Simulation summary

Compound, Symmetry, Method, Remark, Mixing enthalpy with respect to Cmcm VAu2 and Cmcm VCu2 [meV atom⁻¹]
orthorhombic VCuAu, Ama2, r2SCAN meta-GGA, doubtful: it includes the strain energy of another functional's geometry, 33.61